DFT results

Formula & Space group & Case & Method & Result \\
\hline
PtSnS & Pca2$_{1}$ & Pt 4f XPS peak, reference: platinum, in space group 225 & r2SCAN meta-GGA & electron binding energy with the valence band edge E$_{v}$ taken as zero 72.01 eV; core-level shift (CLS) 0.94 eV; initial-state component of the XPS chemical shift -0.02 eV; core-hole screening contribution to the binding energy shift 0.96 eV \\
silver thiophosphate & Pmn2$_{1}$ & P 2p3/2 XPS peak & HSE06 hybrid DFT & electron binding energy with the valence band edge E$_{v}$ taken as zero 131.14 eV \\
chalcopyrite CuBSe$_{2}$ & I$\bar{4}$2d & Cu 2p XPS peak, reference: copper, in space group 225 & r2SCAN meta-GGA & electron binding energy with the valence band edge E$_{v}$ taken as zero 932.71 eV; core-level shift (CLS) 0.01 eV; initial-state component of the XPS chemical shift -1.07 eV; core-hole screening contribution to the binding energy shift 1.07 eV \\
barium zincate & P3$_{1}$21 & Ba 3d5/2 XPS peak & HSE06 hybrid DFT & electron binding energy with the valence band edge E$_{v}$ taken as zero 773.53 eV \\